{"formula": "a single Co adatom at an A step (with a square microfacet) of Pd(111)", "xc": "DFT-PBEsol", "remark": "the same calculation in r2SCAN+rVV10 missed its lab check on metal adatoms; the adatom is metastable, as it's lower once it enters or rearranges the surface", "adsorption energy at the step's foot, from the free atom (negative if bound) [eV]": -5.096}
{"formula": "a single Nb adatom at a close-packed step of Ta(110)", "xc": "RPBE", "remark": "the same calculation in r2SCAN+rVV10 missed its lab check on metal adatoms", "adsorption energy at the step's foot, from the free atom (negative if bound) [eV]": -6.387}
{"formula": "isolated In adatom at the B-type step (triangular microfacet) on Ag(111)", "xc": "RPBE", "remark": "the same calculation in r2SCAN+rVV10 missed its lab check on metal adatoms", "adsorption energy at the step's foot, from the free atom (negative if bound) [eV]": -2.199}
{"formula": "a single Cr adatom at a close-packed step of Ir(100)", "xc": "RPBE", "remark": "the same calculation in r2SCAN+rVV10 missed its lab check on metal adatoms", "adsorption energy at the step's foot, from the free atom (negative if bound) [eV]": -4.113}